Simulation summary

| Compound | Space group | System | Theory | Result |
|---|---|---|---|---|
| orthorhombic Zr₃PdBi₇ | Pnma, #62 | - | r2SCAN | heat of formation -0.33 eV atom⁻¹ |
| monoclinic Sr₃SnSeS₃ | Cm, #8 | neutral Se vacancy defect, selenium-rich environment | r2SCAN | formation enthalpy 3.72 eV |